DFT results

Task: estimate the r2SCAN+rVV10 result for ordered CdSe0.5S0.5 (No. 115).
Answer: bulk modulus K 58 GPa

Task: estimate the r2SCAN+U+rVV10 result for (NH4)2Co(SO4)2·6H2O (P21/c).
Answer: magnetization M 0.1 μ_B/atom

Q: What does r²SCAN give for CaPd2Sn3 (No. 12)?
A: The ΔH_f is -0.6 eV per atom.

Task: estimate the r²SCAN result for NaCuOsO5 (No. 15).
Answer: volume 12 A^3/atom

Q: What does r2SCAN+rVV10 give for CdGa4Bi4S (No. 160)?
A: The volume-normalized absorption cross section of a small nanosphere in water (400–700 nm) is 11 μm²/μm³ and the volume-normalized absorption cross section of a small nanosphere in water (700–1350 nm) is 3.2 μm²/μm³.

Q: What does r²SCAN give for SrLaZn2 (No. 123)?
A: The reflectance dip wavelength is 620 nm and the R_min at the reflectivity dip is 60 %.

Q: What does r²SCAN give for Zr6MnGe2 (No. 189)?
A: The 11 component of the elastic stiffness tensor in Voigt notation is 189 GPa, the 12 component of the elastic stiffness tensor in Voigt notation is 73.8 GPa, the 13 component of the elastic stiffness tensor in Voigt notation is 82.8 GPa, the 33 component of the elastic stiffness tensor in Voigt notation is 134 GPa and the 44 component of the elastic stiffness tensor in Voigt notation is 72.3 GPa.

Q: What does HSE06 give for Sr3O(OH)4 (P-3m1)?
A: The theoretical bandgap energy is 5.0 eV.

Q: What does r²SCAN give for MgAg7Al4 (No. 164)?
A: The Ag 4d projected DOS at the Fermi level (states/eV per Ag atom) is 0.038 and the Al 3p projected DOS at the Fermi level (states/eV per Al atom) is 0.33.

Q: What does r2SCAN+rVV10 give for Ce4C2IBr4 (No. 12)?
A: The ΔH_f is -1.5 eV per atom.

Task: estimate the r²SCAN result for TaNbPd (No. 107).
Answer: Im ε_inter at ħω = 3 eV 19 and Im ε_inter at ħω = 5 eV 14

Q: What does r²SCAN give for SrMgZn17 (No. 160)?
A: The width of the photon-energy range with hyperbolic dispersion is 0.00 eV and the average interband ε₂ between 800 and 2500 nm is 74.